Simulation summary

crystal  symmetry  functional  deformation potential Ξ of the conduction band [eV]
Pd$_3$SnO$_8$  Pmn2$_1$  strained cells' levels (r²SCAN, without spin-orbit coupling)  4.5
Ca2W3O8  Cm  strained cells' levels (r²SCAN, without spin-orbit coupling)  0.8